Computed values

## Co2Sb3 (10-11) (R-3c, No. 167), thickness t = 7.9 Å
r2SCAN+rVV10 results
density of states within about 0.2 eV of the Fermi energy: 0.857 states/eV per atom

## HfW3C4 (010) (C2/m, No. 12), thickness t = 7.8 Å
hybrid DFT (HSE06) results
density of states within about 0.2 eV of the Fermi energy: 0.357 states/eV per atom

## Mg3RhCu2 (110) (P4/mmm, No. 123), thickness t = 11.1 Å
v2-sregTM results
remark: doubtful
density of states within about 0.2 eV of the Fermi energy: 0.482 states/eV per atom

## ZrTa2NbN4 (11-20) (P-6m2, No. 187), thickness t = 6.0 Å
hybrid DFT (HSE06) results
density of states within about 0.2 eV of the Fermi energy: 0.376 states/eV per atom

## BaFeN3 (C2/m)
WC results
density of states within about 0.2 eV of the Fermi energy: 0.311 states/eV per atom
spin polarisation near the Fermi level: -51.35 %
highest spin magnetic moment among all atomic sites: 0.282 Bohr magnetons

## MoPt2Cu (P4/mmm), (110) surface, 7.8 Å film
r2SCAN+SOC results
density of states within about 0.2 eV of the Fermi energy: 0.761 states/eV per atom

## PtAu2 (P-3m1, No. 164)
vdW-DF2 results
density of states within about 0.2 eV of the Fermi energy: 0.414 states/eV per atom
mean Fermi velocity ⟨vF⟩: 8.271 10⁵ m/s

## LiUN2 (I4_1/amd, No. 141)
mBEEF results
density of states within about 0.2 eV of the Fermi energy: 0.677 states/eV per atom
spin polarisation near the Fermi level: 99.97 %
highest spin magnetic moment among all atomic sites: 1.087 Bohr magnetons

## NbMo2Se6 (Cm), sheet, 1 layer
rVV10 results
density of states within about 0.2 eV of the Fermi energy: 0.554 states/eV per atom

## TiAg4 (I4/m)
DFT (PBEsol) results
remark: doubtful: the average over energy may be far from the value at the Fermi level itself, and can even change the other way
density of states within about 0.2 eV of the Fermi energy: 0.694 states/eV per atom

## SrLa4Ag5 (110) (P4/mmm, No. 123), thickness t = 10.7 Å
DFT (PBEsol) results
density of states within about 0.2 eV of the Fermi energy: 1.084 states/eV per atom

## V4AuAsN2 (11-20) (P-6m2, No. 187), thickness t = 4.5 Å
DFT (r2SCAN) results
density of states within about 0.2 eV of the Fermi energy: 0.834 states/eV per atom

## Fe2PdNi (I4/mmm, No. 139)
DFT (PBEsol) results
density of states within about 0.2 eV of the Fermi energy: 0.608 states/eV per atom
mean Fermi velocity ⟨vF⟩: 4.582 10⁵ m/s
spin polarisation near the Fermi level: -49.45 %
VRH shear modulus G: 89.19 GPa
polycrystalline Young's modulus (Hill): 233.6 GPa
C11: 261.6 GPa

## indium(III) antimonide, (110)-cut slab, roughly 8 Å in thickness, outermost Sb sites occupied by As
DFT (PBEsol) results
density of states within about 0.2 eV of the Fermi energy: 1.021 states/eV per atom

## MgFe4Sn6 (001) (I-42m, No. 121), thickness t = 9.5 Å
DFT (PBEsol) results
density of states within about 0.2 eV of the Fermi energy: 0.807 states/eV per atom
highest spin magnetic moment among all atomic sites: 2.092 Bohr magnetons

## Y6Ga2Al (10-10) (P-62m, No. 189), thickness t = 6.7 Å
hybrid DFT (HSE06) results
density of states within about 0.2 eV of the Fermi energy: 0.875 states/eV per atom

## SrNiAs2 (Cmcm), (100) surface, 8.7 Å film
rMS-RPBEl results
density of states within about 0.2 eV of the Fermi energy: 0.489 states/eV per atom

## BaCa3Pd (P6_3/mmc, No. 194)
DFT (PBEsol) results
remark: doubtful
density of states within about 0.2 eV of the Fermi energy: 0.931 states/eV per atom

## PtAg3 (R-3m, No. 166)
mBEEF results
density of states within about 0.2 eV of the Fermi energy: 0.326 states/eV per atom
mean Fermi velocity ⟨vF⟩: 9.997 10⁵ m/s

## Zr3O, (11-20)-cut slab, thickness: approx. 11 Å
DFT (PBEsol) results
density of states within about 0.2 eV of the Fermi energy: 0.880 states/eV per atom

## Ca2BiS (R-3m), (11-20) surface, 6.0 Å film
r2SCAN+SOC results
remark: doubtful
density of states within about 0.2 eV of the Fermi energy: 0.430 states/eV per atom

## Y8Ag2Ga, (100) film, about 8 Å thick (on the ordered crystal's own axes)
DFT (r2SCAN) results
density of states within about 0.2 eV of the Fermi energy: 1.182 states/eV per atom

## LaIrSbO6 (P312, No. 149)
DFT (r2SCAN) results
density of states within about 0.2 eV of the Fermi energy: 0.448 states/eV per atom
spin polarisation near the Fermi level: -98.22 %
highest spin magnetic moment among all atomic sites: 0.539 Bohr magnetons

## AgCu5Zn4 (101) (P4/mmm, No. 123), thickness t = 11.4 Å
hybrid DFT (HSE06) results
remark: doubtful: the k-mesh, or the interpolation on it, may be too coarse
density of states within about 0.2 eV of the Fermi energy: 0.235 states/eV per atom

## V3C (010) (Pnma, No. 62), thickness t = 9.8 Å
HISS results
density of states within about 0.2 eV of the Fermi energy: 0.439 states/eV per atom

## Zr3TaSi2 (Fmm2, No. 42)
rMS-RPBEl results
density of states within about 0.2 eV of the Fermi energy: 0.422 states/eV per atom

## Pt3Ni (Pmmm), (110) surface, 4.4 Å film
HSE12 results
density of states within about 0.2 eV of the Fermi energy: 0.395 states/eV per atom
highest spin magnetic moment among all atomic sites: 1.626 Bohr magnetons

## LuCo2Ge2 (I4/mmm)
vdW-DF-cx results
density of states within about 0.2 eV of the Fermi energy: 0.633 states/eV per atom

## BaMgAu (101) (P4/nmm, No. 129), thickness t = 15.9 Å
DFT (PBEsol) results
density of states within about 0.2 eV of the Fermi energy: 0.734 states/eV per atom

## Nb2B3 (Cmcm, No. 63)
r2SCAN+SOC results
density of states within about 0.2 eV of the Fermi energy: 0.269 states/eV per atom

## La2In (001) (Pnma, No. 62), thickness t = 9.8 Å
DFT (PBEsol) results
density of states within about 0.2 eV of the Fermi energy: 1.321 states/eV per atom

## W2TiSiC4 (11-20) (P3m1, No. 156), thickness t = 6.4 Å
DFT (r2SCAN) results
remark: doubtful: the cells may differ in a second way, such as a distortion that only some of them made, so their differences needn't come from the stated change
density of states within about 0.2 eV of the Fermi energy: 0.270 states/eV per atom